Q: What does HSE06 give for Ni replacing Ga in luzonite Ga3AlAs4 (chemically ordered alloy) (remark: a charge may not be stable; this method missed its lab check)?
A: The minimum stable charge state is -2 e.

Q: What does r²SCAN with HSE06 band edges give for Pt replacing Nb in B-niobium pentoxide (No. 15) (remark: a charge may not be stable; a lower state may be missing)?
A: The minimum stable charge state is -3 e.

Task: estimate the DD-RSH-CAM result for K replacing Cd in cubic Mg3CdTe4 (No. 215) (chemically ordered alloy) (remark: a lower state may be missing; a further charge may be stable; this method missed its lab check).
Answer: minimum stable charge state -1 e

Task: estimate the r²SCAN with HSE06 band edges result for Cl in an interstitial position in rhombohedral lanthanum aluminate (remark: a lower state may be missing; a further charge may be stable; the guest may have taken a host atom's site).
Answer: minimum stable charge state -1 e